amorphous InGaZnO4 of low density (4.75 g/cm³), In atom (with a share of the trapped electrons; neighbours O at 2.28 and 2.30 Å; nearest metal Zn at 3.41 Å; 3.56 Å from the defect) at interstitial H (charge -1; as a hydroxyl; nearest metals Ga at 2.3 Å, In at 2.6 Å, Zn at 3.0 Å, Ga at 3.1 Å and In at 3.1 Å) | LAK on r²SCAN geometries (remark: such values missed their lab check, which had only other elements; a learned potential made the glass; metals trap two of the electrons, and in HSE06 such forms are almost never as stable as charge +1) | ¹¹⁵In quadrupolar coupling constant C_Q: 291 MHz | η (EFG): 0.25